Simulation summary

- barium carbide (C2/m), cell parameters taken from CaC2: DD-r2SCANH (remark: doubtful: a control may not isolate what it is meant to, or may not be quite as described) calculated band gap E_g 2.79 eV